- monoclinic sodium azide, under an applied pressure of 3 GPa: rev-vdW-DF2 volume 13 Å³/atom
- KYSn2O6 [Amm2], at 7.5 GPa: DFT-PBEsol electron effective mass 0.25 m_e